Computed values

Q: What does rev-vdW-DF2 give for Mo(N(CH₃)₂)4* on Mo(321) with a preadsorbed Al coverage of 5.4 nm⁻² (1.67 nm² of surface per periodic cell)?
A: The r_max(Mo–N), adsorbate-internal bonds is 2.38 Å, the r_max(C–N), adsorbate-internal bonds is 1.48 Å, the molybdenum–carbon bond length in the adsorbate is 2.66 Å and the carbon–hydrogen bond length in the adsorbate is 1.14 Å.